We ran r2SCAN+rVV10 on the (221) surface of Li2CuSb (space group F-43m) (remark: may be polar) and found that its surface energy σ is 0.73 J m⁻². When the (140) surface of manganese titanate (MnTiO₃) (space group Pnma, #62) is calculated with r2SCAN meta-GGA, the surface energy σ is 1.15 J m⁻².